Mg4 cluster adsorbed on clean MgO(100), adsorbed without reacting with the surface
functional: DFT-PBEsol
remark: the same calculation in r2SCAN+rVV10 missed its lab check; a larger cell may hold a lower, longer shape
energy of the heaped or upright form less the flat-lying form: -0.34 eV

cluster of 4 silver atoms on hydroxylated monoclinic HfO2(-111) with terminal and bridging OH densities of 2.3 and 2.3 per nm², adsorbed without reacting with the surface
functional: r2SCAN+rVV10
remark: this method missed its lab check
energy of the heaped or upright form less the flat-lying form: 0.42 eV

Ti_6 on single-layer MoSe2, adsorbed without reacting with the surface
functional: r2SCAN+rVV10
remark: this method missed its lab check; rests on an intact structure that is metastable against reacting with the surface
energy of the heaped or upright form less the flat-lying form: -0.81 eV

a 3-atom Sn cluster on TiN(111), with a full layer of O in the places of the next N, unreacted with the surface
functional: r2SCAN+rVV10
remark: this method missed its lab check; an idealized termination
energy of the heaped or upright form less the flat-lying form: 1.07 eV

Ni_5 on single-layer MoTe2, adsorbed without reacting with the surface
functional: rev-vdW-DF2
remark: the same calculation in r2SCAN+rVV10 missed its lab check; an atom lies within the surface; rests on an intact structure that is metastable against reacting with the surface; the flat form isn't level
energy of the heaped or upright form less the flat-lying form: -0.43 eV

2-atom zinc nucleus on α-cristobalite SiO2(101) bearing 4.9 single (non-geminal) silanols per nm², adsorbed without reacting with the surface
functional: HSE06+D3(BJ)//r2SCAN+rVV10
remark: the same calculation in r2SCAN+rVV10 missed its lab check; the heaped form may be barely stable, or a saddle
energy of the heaped or upright form less the flat-lying form: 0.22 eV

Sb2 cluster adsorbed on clean TaC(100), adsorbed without reacting with the surface
functional: r2SCAN+rVV10
remark: this method missed its lab check; the flat form may be barely stable, or a saddle
energy of the heaped or upright form less the flat-lying form: 1.56 eV

a 6-atom Co cluster on bare monoclinic WO3(001), unreacted with the surface
functional: DFT-PBEsol
remark: the same calculation in r2SCAN+rVV10 missed its lab check; may include a change of the surface itself; an atom lies within the surface; the flat form isn't level
energy of the heaped or upright form less the flat-lying form: -0.70 eV